Computed values

## IrAl₄Ge (space group I4₁/amd)
PBEsol+SOC results
plasma energy: 4.5 eV
root mean square Fermi speed: 0.73 ×10⁶ m/s
states of both spins at Fermi level: 0.26 per eV per atom
electron phonon coupling lambda: 0.33
transport electron phonon coupling: 0.33
phonon energy below which half of the transport coupling lies: 19 meV